First-principles data

At the r2SCAN ΔSCF level, a W_{In}-V_{Zn} pair in monoclinic InGaZnO4 in P2/m (Ga and Zn ordered in rows, charge +1, on the In site with 6 O at 2.17 to 2.23 Å, atom: O with 2 Ga at 1.83 to 1.84 Å and 1 Zn at 2.15 Å, 2.1 Å from the defect) (remark: such values missed their lab check) shows an O 1s binding energy shift with respect to the corresponding site in the pristine bulk of -0.69 eV, an O 1s core-level binding energy shift relative to the average over O sites in the perfect crystal of -0.43 eV, an initial-state contribution to the O 1s core-level shift relative to the same site in the perfect crystal of -0.73 eV and a final-state contribution to the O 1s core-level shift relative to the same site in the perfect crystal of 0.04 eV.